unmodified nickel (111), ordered monolayer of the alkyne C10H18 (R-C≡CH → RCC* + ½ H2, R = octyl), 1-molecule cell, 4.81 molecules/nm² by optB88-vdW on rev-vdW-DF2 geometries (remark: this kind of calculation missed its lab check; such changes were mostly too negative; noisy by about 0.05 eV) -> change in work function on coating -1.45 eV